Calculated properties

LaAl₃Ge₂ in P6₃/mmc, cadmium replacing aluminum (Cd_Al) (7-fold site), site fraction 1/18
functional: HSE06
substitution energy: 0.45 eV

V₅Se₄ in I4/m, rhodium replacing vanadium (Rh_V) (12-fold site), site fraction 1/15
functional: HSE06
remark: doubtful: the cell isn't fully relaxed
substitution energy: 0.08 eV

MgHfZn₂ in Fm3̄m, gallium replacing zinc (Ga_Zn), site fraction 1/16
functional: GAM
remark: doubtful: it includes the strain energy of another functional's geometry
substitution energy: -0.36 eV

MoB in C2/c, Mg substituting for Mo, 1 in 14
functional: r2SCAN+SOC
substitution energy: 1.02 eV

Ge8SSe7 in Cm, Sb substituting for Se (site 1 of 5), 1 in 14
functional: SCAN+rVV10
remark: doubtful: it includes the strain energy of another functional's geometry
substitution energy: 1.65 eV

Zr₂Ta₂MoC₅ in Cm, niobium replacing tantalum (Nb_Ta) (site 1 of 2), site fraction 1/6
functional: r²SCAN
substitution energy: 0.11 eV

Sc₈CAs₃S₃ in R3̄m, phosphorus replacing arsenic (P_As), site fraction 1/6
functional: r²SCAN
substitution energy: -0.38 eV

KAuBr₆ in P1̄, cesium replacing potassium (Cs_K), site fraction 1/4
functional: r2SCAN+SOC
remark: doubtful: it includes the strain energy of another functional's geometry
substitution energy: -0.26 eV

SrRh₆GeAs₃ in P6̄m2, tin replacing arsenic (Sn_As), site fraction 1/9
functional: optB88-vdW
remark: doubtful: it includes the strain energy of another functional's geometry
substitution energy: 0.35 eV

Mg₇Au in Fm3̄m, calcium replacing magnesium (Ca_Mg) (next to 12 Mg), site fraction 1/56
functional: HSE06
remark: doubtful
substitution energy: 0.53 eV

MgW₄Ir₅ in P4/mmm, chromium replacing tungsten (Cr_W) (site 1 of 2), site fraction 1/16
functional: PBEsol
substitution energy: 0.31 eV

SiO2 in P-1, Pt substituting for Si (site 1 of 2), 1 in 12
functional: PET-OMat-S (machine-learned potential)
remark: doubtful
substitution energy: 9.89 eV

LaNi₄Si in Cmmm, hafnium replacing lanthanum (Hf_La), site fraction 1/6
functional: PBEsol
substitution energy: -0.13 eV

fergusonite lanthanum niobate, lead replacing niobium (Pb_Nb), site fraction 1/4
functional: HSE06
remark: doubtful: it includes the strain energy of another functional's geometry
substitution energy: 10.21 eV

Ti₆Ir₇Al₁₆ in Fm3̄m, gallium replacing aluminum (Ga_Al) (13-fold site), site fraction 1/16
functional: r²SCAN
substitution energy: 0.67 eV

Cd₃Zn₃S₂Se₄ in Pm, chlorine replacing sulfur (Cl_S) (next to 2 Cd and 2 Zn), site fraction 1/4
functional: HSE06
remark: doubtful: it includes the strain energy of another functional's geometry
substitution energy: 1.24 eV

BaY2O4 in Cmcm, Cl substituting for O (next to 2 Y), 1 in 16
functional: r²SCAN
remark: doubtful
substitution energy: 3.31 eV

germanium nitride in P31c, lithium replacing germanium (Li_Ge) (site 1 of 2), site fraction 1/12
functional: PBEsol
remark: doubtful: the cell isn't fully relaxed
substitution energy: 5.11 eV

Sr3Pt4Ge2 in C2/m, K substituting for Sr (12-fold site), 1 in 9
functional: PET-OMat-S (machine-learned potential)
substitution energy: 1.67 eV

IrRh₃ in I4/mmm, manganese replacing rhodium (Mn_Rh) (site 1 of 2), site fraction 1/24
functional: PBEsol
remark: doubtful
substitution energy: -0.42 eV

magnesium orthosilicate in Cmc2₁, ruthenium replacing silicon (Ru_Si), site fraction 1/6
functional: mBEEF
remark: doubtful: it includes the strain energy of another functional's geometry
substitution energy: 5.18 eV

indium antimonide-I, sodium replacing indium (Na_In), site fraction 1/16
functional: vdW-DF3-opt2
remark: doubtful
substitution energy: 0.87 eV

Cu₁₀Sn₃ in P6₃/m, lead replacing tin (Pb_Sn), site fraction 1/6
functional: PBEsol
substitution energy: 0.91 eV

In₅N₂As₃ in Cm, sulfur replacing nitrogen (S_N), site fraction 1/6
functional: MS-PBEl
remark: doubtful: it includes the strain energy of another functional's geometry
substitution energy: -1.85 eV

Ti2O3 in Immm, P substituting for O (site 1 of 2), 1 in 27
functional: LDA
remark: doubtful: it includes the strain energy of another functional's geometry
substitution energy: 6.70 eV

Ru₃Pt₄NiAl₄ in Cm, copper replacing platinum (Cu_Pt) (next to 3 Al and 5 Ru), site fraction 1/12
functional: TM
remark: doubtful: it includes the strain energy of another functional's geometry
substitution energy: 1.15 eV

tetragonal Pt₃Al in P4/mbm, sodium replacing aluminum (Na_Al), site fraction 1/8
functional: OFR2
remark: doubtful: it includes the strain energy of another functional's geometry
substitution energy: 2.80 eV

Mg2WRh3 in P4/mmm, Au substituting for Rh (next to 8 Mg and 4 Rh), 1 in 12
functional: r²SCAN
substitution energy: -0.46 eV

Cu3Au-type TiIr₃, lutetium replacing titanium (Lu_Ti), site fraction 1/8
functional: PBEsol
substitution energy: 1.21 eV

Ca2Rh4NiB4 in Fmmm, Cu substituting for Rh (site 1 of 2), 1 in 12
functional: r2SCAN+rVV10
remark: doubtful: it includes the strain energy of another functional's geometry
substitution energy: 1.67 eV

NbAu2 in P6/mmm, Ga substituting for Nb, 1 in 9
functional: HSE06
remark: doubtful: it includes the strain energy of another functional's geometry
substitution energy: 1.18 eV

Mg₂BeCdS₄ in R3m, manganese replacing cadmium (Mn_Cd) (site 1 of 2), site fraction 1/6
functional: PBEsol
substitution energy: 0.18 eV